Simulation summary

Task: estimate the r2SCAN+rVV10 result for C16H12N6Pd [P21/c, No. 14].
Answer: energy separation between the two highest valence bands 0.00 eV